{"compound": "PbVGe2", "space_group": "P4/mmm, tetragonal", "method": "optB86b-vdW", "average volume per atom [Å³ per atom]": 23.9}
{"compound": "SnSe", "system": "sheet", "method": "LDA", "lowest Γ-point phonon frequency excluding acoustic modes (imaginary reported as negative) [cm⁻¹]": 50.51}